Simulation summary

Formula  Space group  Theory  Resistivity times mean free path along worst axis [×10⁻¹⁶ Ω m²]
Al5Ag3  #8  r2SCAN  15.2